DFT results

1T'-tantalum ditelluride (C2/m, monoclinic); r2SCAN+D3(BJ); minimum distance from Ta to its nearest neighbors 2.664 Å; longest Ta bond length in the first coordination shell 2.909 Å
M'-lutetium tantalate; r²SCAN; minimum distance from Ta to its nearest neighbors 1.874 Å; longest Ta bond length in the first coordination shell 2.205 Å
TaVP2 (C2); r²SCAN; minimum distance from Ta to its nearest neighbors 2.466 Å; longest Ta bond length in the first coordination shell 2.550 Å
Ta3NbN4O4 (Cm, monoclinic); r²SCAN; minimum distance from Ta to its nearest neighbors 1.910 Å; longest Ta bond length in the first coordination shell 2.356 Å
TaVO5 (C2/m); PBE; minimum distance from Ta to its nearest neighbors 1.829 Å; longest Ta bond length in the first coordination shell 2.167 Å
TaNbO5 (Pm); PBE; minimum distance from Ta to its nearest neighbors 1.941 Å; longest Ta bond length in the first coordination shell 2.186 Å
TaVS5 (Pm); PBE; minimum distance from Ta to its nearest neighbors 2.388 Å; longest Ta bond length in the first coordination shell 2.552 Å
Ta2W2Mo3 (C2/m); r²SCAN; minimum distance from Ta to its nearest neighbors 2.744 Å; longest Ta bond length in the first coordination shell 2.791 Å